B2 TiNi, at 4 gigapascals | DFT-LDA | reflectance (589 nm) 35.97 % | real refractive index (589 nm) 3.277 | extinction coefficient κ (λ = 589 nm) 1.475 | real refractive index (193 nm) 0.948 | extinction coefficient κ (λ = 193 nm) 1.826
AuRhTa [#107], ε$_{biax}$ = -3.6% in the (001) plane | TPSS | reflectance (589 nm) 45.91 % | real refractive index (589 nm) 4.628 | extinction coefficient κ (λ = 589 nm) 1.597 | real refractive index (193 nm) 1.730 | extinction coefficient κ (λ = 193 nm) 2.373
rhombohedral P | r2SCAN+rVV10 | reflectance (589 nm) 59.29 % | real refractive index (589 nm) 4.520 | extinction coefficient κ (λ = 589 nm) 3.733 | real refractive index (193 nm) 1.379 | extinction coefficient κ (λ = 193 nm) 3.258 [observed: P (yellow, I-43m): refractive index 2.1442 (at 589 nm, 298 K)]
NiCoZn$_2$Cr$_2$ [#38] | DFT (r2SCAN) | reflectance (589 nm) 63.77 % | real refractive index (589 nm) 3.790 | extinction coefficient κ (λ = 589 nm) 4.348 | real refractive index (193 nm) 1.492 | extinction coefficient κ (λ = 193 nm) 2.161
CoIn4Cu5 [P3m1] | DFT (r2SCAN) | reflectance (589 nm) 81.64 % | real refractive index (589 nm) 1.469 | extinction coefficient κ (λ = 589 nm) 5.091 | real refractive index (193 nm) 0.551 | extinction coefficient κ (λ = 193 nm) 1.841
IrV$_5$ [#65], at 4 gigapascals | DFT (r2SCAN) | reflectance (589 nm) 62.43 % | real refractive index (589 nm) 3.466 | extinction coefficient κ (λ = 589 nm) 4.118 | real refractive index (193 nm) 1.052 | extinction coefficient κ (λ = 193 nm) 2.600
ZnCd$_3$S$_3$Se [#123] | SOGGA | reflectance (589 nm) 33.37 % | real refractive index (589 nm) 3.719 | extinction coefficient κ (λ = 589 nm) 0.237 | real refractive index (193 nm) 1.313 | extinction coefficient κ (λ = 193 nm) 1.921
Au$_5$Mn [#59], ferromagnetic | DFT (r2SCAN) | reflectance (589 nm) 59.66 % | real refractive index (589 nm) 1.467 | extinction coefficient κ (λ = 589 nm) 2.909 | extinction coefficient κ (λ = 193 nm) 1.438